Computed values

r2SCAN+U gives K4AlCr2F12 (space group P42/mmc) an energy of formation of -3.19 eV per atom. r2SCAN+rVV10 predicts that Rb2Mn3Se4 (space group Ibam) has a density of 4.44 g/cm³, an energy above competing phases of -74 meV/atom and a cohesive energy of 3.74 eV/atom.